{"formula": "gaseous Cu(dmap)", "case": "dmap: 1-dimethylamino-2-propoxo", "xc": "PBE0-D3(BJ)", "μ [D]": 5.19, "orbital energy of the HOMO [eV]": -5.18, "computed energy difference between the LUMO and the HOMO [eV]": 3.74, "zero-point vibrational correction [kJ mol⁻¹]": 450.3, "standard entropy S° at 298 K [J/(mol K)]": 407, "harmonic wavenumber of the strongest infrared band [cm^-1]": 2998}
{"formula": "gaseous OsOF3", "case": "name: trifluorooxoosmium", "xc": "ωB97X-D3(BJ)", "Hirshfeld partial charge on osmium [e]": 0.71, "Hirshfeld partial charge on oxygen [e]": -0.15, "least positive Hirshfeld partial charge among the fluorine atoms [e]": -0.20, "most positive Hirshfeld charge on a single F atom [e]": -0.18, "Os Hirshfeld spin population": 0.82, "O Hirshfeld spin population": -0.07}
{"formula": "clean Ru(0001)", "case": "HfCl4 adsorbed on a full inhibitor layer of pentanenitrile (bound by BuCN → C5H8N* + ½ H2; 2.5 per nm²), 1.57 nm² cell", "xc": "transition-state theory on r2SCAN+rVV10", "remark": "not checked against measurements; the inhibitors move aside, over an unknown barrier; with estimated vibrations", "Arrhenius desorption activation energy of the intact molecule at 250 °C [eV]": 2.22, "log10 of the attempt frequency for molecular desorption in s⁻¹ at 250 °C": 17.6, "decadic logarithm of the molecular desorption rate constant in s⁻¹ at 150 °C": -8.9, "decadic logarithm of the molecular desorption rate constant in s⁻¹ at 250 °C": -3.8, "decadic logarithm of the molecular desorption rate constant in s⁻¹ at 350 °C": -0.4}
{"formula": "amorphous In-Ga-O with In:Ga = 1:5", "case": "O vacancy (charge +1; the missing O was bonded to 2 In and 2 Ga; nearest metals Ga at 2.1 Å, In at 2.2 Å, In at 2.2 Å, Ga at 2.6 Å and Ga at 3.1 Å)", "xc": "HSE06 on r2SCAN geometries", "remark": "not checked against measurements; a learned potential made the glass; this form is never the stable one in HSE06", "RMS field spread σB of the whole In, Ga and H EPR hyperfine pattern about its center of gravity [mT]": 255.0, "standard deviation of the full EPR spectrum due to In, Ga and H hyperfine splittings excluding the largest-contributing nucleus [mT]": 138.5, "spin participation ratio (as a fraction of a cell of about 180 atoms)": 0.060}
{"formula": "clean amorphous InGaZnO4 surface", "case": "F atom (bonded to Ga and Zn of the surface) of reacted F2 (split into F (on Ga and Zn) and F (on Zn)), coverage 0.86 per nm²", "xc": "PBEsol ΔSCF on r2SCAN+rVV10 geometries", "remark": "not checked against measurements; one small patch, and a learned potential made the glass; other products may be lower", "F 1s binding energy shift relative to F bonded to F in gas-phase F2 [eV]": -6.42}
{"formula": "rearranged form of amorphous Al2O3 with F, after replacing 1.8 O per nm² by 2 F each", "case": "reaction O(surface) + F2(g) → 2 F(surface) + 1/2 O2(g), 1.11 nm² cell", "xc": "HSE06//r2SCAN+rVV10", "remark": "not checked against measurements; a rebuilt layer, which a real surface needn't reach; one patch of a glass that a learned potential made", "mean differential reaction energy over the range from zero to this coverage [eV]": -4.62}
{"formula": "Si-Sn bond breaking by OH⁻(aq) in SiGeSn modeled as a SiH2(OH)-SnH3 cluster", "case": "3 further explicit waters, etchant at 1 mol/L, associative path", "xc": "DLPNO-CCSD(T)/CBS//B3LYP-D4 plus ωB97M-V/SMD solvation", "remark": "this method missed its lab check", "ΔG of the product complex vs. separated reactants (25 °C) [kJ mol⁻¹]": -84.0}
{"formula": "amorphous In-Ga-Zn oxide (In:Ga:Zn = 2:1:1)", "case": "O atom (bonded to 2 In, 1 Ga and 1 Zn at 1.83 to 2.31 Å), defect-free, quenched sample 3", "xc": "LAK on r2SCAN geometries", "remark": "such values missed their lab check; a learned potential made the glass", "¹⁷O quadrupolar coupling constant C_Q [MHz]": 2.95}
{"formula": "a-In–Ga–Zn–O with cation ratio In:Ga:Zn = 1:3:6", "case": "Zn atom (with a share of the trapped electrons; neighbours O at 1.90, 2.00 and 2.01 Å; nearest metal In at 2.60 Å; 2.64 Å from the defect) at interstitial H (charge -1; as a hydroxyl; nearest metals Zn at 2.4 Å, Ga at 2.4 Å, Zn at 2.6 Å, Ga at 2.9 Å and Zn at 3.2 Å)", "xc": "HSE06 on r2SCAN geometries", "remark": "such values missed their lab check; a learned potential made the glass; it may ionize in a larger cell; metals trap two of the electrons, and in HSE06 such forms are almost never as stable as charge +1", "C_Q(⁶⁷Zn) [MHz]": -16.0, "quadrupolar asymmetry": 0.36}
{"formula": "hydrogen-terminated Si(001)-2×1 surface with an in-plane strain of −1.5%", "case": "neutral Sn atom on Si's site, 2.29 nm² cell", "xc": "HSE06-D3(BJ)//r2SCAN+rVV10", "remark": "its k-points omit Γ, so the gap may be too wide", "computed gap of the thin slab with its surface states (with Sn in the fourth atomic layer (between the dimer rows)) [eV]": 1.70, "highest occupied level of the slab (with Sn in the fourth atomic layer (between the dimer rows), relative to vacuum) [eV]": -5.21, "lowest unoccupied level of the slab (with Sn in the fourth atomic layer (between the dimer rows), relative to vacuum) [eV]": -3.51, "computed gap of the thin slab with its surface states (with Sn in the fourth atomic layer (under a dimer row)) [eV]": 1.70, "highest occupied level of the slab (with Sn in the fourth atomic layer (under a dimer row), relative to vacuum) [eV]": -5.22, "lowest unoccupied level of the slab (with Sn in the fourth atomic layer (under a dimer row), relative to vacuum) [eV]": -3.52}
{"formula": "clean W(110)", "case": "reaction [C2H5O]* + HfCp2Me2 → Me* + [C2H5O]Hf(C5H5)2Me (HfCp2Me2 = bis(cyclopentadienyl)dimethylhafnium) at a full inhibitor layer of ethanol (bound by EtOH → C2H5O* + ½ H2; 6.7 per nm²), 1.48 nm² cell", "xc": "optB88-vdW//r2SCAN+rVV10", "remark": "not checked against measurements; the separated products may be too high", "E(separated products) − E(separated reactants) [eV]": 0.51}
{"formula": "GaAs", "sg": "F-43m", "case": "in biaxial tension in (100), equal strains in the plane, free along its normal", "xc": "GGA-PBEsol", "remark": "not checked against measurements", "ideal biaxial strength (first maximum of the true stress) [GPa]": 9.26, "nominal equibiaxial strain at the stress maximum [%]": 16}
{"formula": "an isolated pair of neutral N and Bi atoms", "case": "lowest electronic state found, positive if the Bi end is positive", "xc": "scalar-relativistic r2SCAN", "net electric dipole at a pair distance of 0.5 Å [D]": 2.41, "net electric dipole at a pair distance of 0.6 Å [D]": 3.23, "net electric dipole at a pair distance of 0.7 Å [D]": -0.60, "net electric dipole at a pair distance of 0.8 Å [D]": -0.94, "net electric dipole at a pair distance of 0.9 Å [D]": -0.85, "net electric dipole at a pair distance of 1 Å [D]": -1.89}
{"formula": "amorphous SiO2 with 4.1 OH groups/nm²", "case": "C atom (bonded to 3 H and Al) of intact adsorbed AlMeCl2, coverage 0.69 per nm²", "xc": "HSE06 ΔSCF on r2SCAN+rVV10 geometries", "remark": "not checked against measurements; one small patch, and a learned potential made the glass; the surface is metastable, as it has a lower form", "core-level C 1s binding-energy shift (relative to C bonded to 3 H and Al in gaseous AlMeCl2) [eV]": -1.33}
{"formula": "zinc oxide (ZnO)", "case": "substitutional Sn on the Zn site (Sn_Zn), in its lowest form at each charge", "xc": "HSE06", "remark": "not checked against measurements", "V_rel (q = +2, EF = VBM) [Å^3]": 12.1, "V_rel (q = +2, EF = CBM) [Å^3]": 17.3, "∂E^f/∂ε_biax, (001) plane, tensile ε > 0, q = +2, EF = VBM [meV/%]": -167, "dE_f/dε (uniaxial stress ∥ [100], tensile ε > 0, q = +2, EF = E_VBM) [meV/%]": -47}
{"formula": "amorphous Si3N4 with 4.3 NH2 and 4.3 NH per nm²", "case": "reaction [C5H7O2]* + Ti(NMe2)4 → NMe2* + [C5H7O2]Ti(NMe2)3 (Ti(NMe2)4 = tetrakis(dimethylamido)titanium) at a full inhibitor layer of acetylacetone (enol) (bound by Hacac + NH2* → C5H7O2* + NH3; 3.4 per nm²), 1.16 nm² cell, gas at 10 Pa", "xc": "transition-state theory on r2SCAN+rVV10", "remark": "not checked against measurements; from a constrained structure, not a true saddle; its edge-sharing tetrahedra may be unusually reactive; one patch of a glass that a learned potential made; the final products' energy is unknown; the slab has a lower form; with estimated vibrations", "log10 of the site-normalised net rate (s⁻¹) at 150 °C, parallel reactions not considered": -59.4, "log10 of the site-normalised net rate (s⁻¹) at 250 °C, parallel reactions not considered": -48.8, "log10 of the site-normalised net rate (s⁻¹) at 350 °C, parallel reactions not considered": -41.6}
{"formula": "amorphous In2O3", "case": "O atom (bonded to 4 In; to 3 In without the defect; 2.47 Å from the defect) at interstitial H (charge -1; as H on metal; nearest metals In at 1.9 Å, In at 1.9 Å, In at 2.6 Å, In at 2.6 Å and In at 3.8 Å)", "xc": "LAK on r2SCAN geometries", "remark": "such values missed their lab check; a learned potential made the glass; usually not the lowest form at this charge", "¹⁷O quadrupolar coupling constant C_Q [MHz]": -2.36}
{"formula": "isolated system of one neutral manganese atom and one neutral selenium atom", "case": "lowest electronic state found, positive if the Se end is positive", "xc": "scalar-relativistic r2SCAN", "net electric dipole at a pair distance of 0.25 Å [D]": -1.00, "net electric dipole at a pair distance of 0.3 Å [D]": -0.21, "net electric dipole at a pair distance of 0.35 Å [D]": 0.83, "net electric dipole at a pair distance of 0.4 Å [D]": 1.43, "net electric dipole at a pair distance of 0.45 Å [D]": 1.65, "net electric dipole at a pair distance of 0.5 Å [D]": 2.77}
{"formula": "HMe-amd adsorbed on Al/Co-terminated CoAl(110)", "case": "HMe-amd: N,N'-dimethylacetamidine", "xc": "r2SCAN+rVV10//rev-vdW-DF2", "remark": "the same calculation in rev-vdW-DF2 missed its lab check on binding energies; the slab's lower magnetic state isn't used", "harmonic free energy of adsorption at 10 Pa and 200 °C [eV]": -0.58, "harmonic free energy of adsorption at 10 Pa and 300 °C [eV]": -0.26, "harmonic free energy of adsorption at 10 Pa and 400 °C [eV]": 0.06}
{"formula": "lone Mo adatom on the Sb-alloyed Ta(110) surface, with Sb in 25% of top-layer sites", "xc": "RPBE", "remark": "the same calculation in r2SCAN+rVV10 missed its lab check on metal adatoms; the adatom is metastable, as it's lower once it enters or rearranges the surface; the adatom is partly embedded, or the surface buckles under it; the added element's arrangement is assumed", "E_ads (vs. isolated atom, negative = bound) [eV]": -4.319}
{"formula": "Nb on W's site beside a vacancy of S in free-standing monolayer 2H-WS2", "xc": "r2SCAN+rVV10", "favoured charge state q for EF in the middle of the gap [e]": -1}
{"formula": "copper (Cu)", "sg": "Fm-3m", "case": "step edge parallel to [011] between (100) terraces, unreconstructed, one layer high, from the vicinal (7 -1 1) surface with terraces 8.8 Å wide", "xc": "LDA on rescaled PBEsol geometries", "remark": "the same calculation in r2SCAN+rVV10 missed its lab check", "step energy per repeat unit along the edge [meV]": 175, "step line energy [meV/Å]": 70.1}
{"formula": "a-In–Ga–Zn–O with cation ratio In:Ga:Zn = 1:2:1", "case": "In atom (bonded to 6 O; 3.45 Å from the defect) at interstitial H (charge -1; as H on metal; nearest metals Ga at 1.6 Å, Zn at 2.1 Å, Ga at 2.7 Å, Ga at 3.1 Å and Ga at 3.2 Å)", "xc": "r²SCAN", "remark": "not checked against measurements; a learned potential made the glass; usually not the lowest form at this charge; includes a lasting rearrangement of the glass; without the cell's charged background, about 0.2 eV higher per unit of positive charge; with the core hole its sign may differ", "initial-state ΔBE(In 1s) vs. the In mean in the defect-free film [eV]": -0.29, "initial-state In 1s core-level shift (CLS) from the same atom's binding energy in the pristine structure [eV]": -0.12}
{"formula": "gas-phase TeO(OH)⁺ production via e⁻ + TeO(OH)2 → TeO(OH)⁺ + OH + 2e⁻", "xc": "r2SCAN-D4//ωB97X-D3(BJ)", "remark": "not checked against measurements", "thermochemical threshold at 0 K [eV]": 11.82}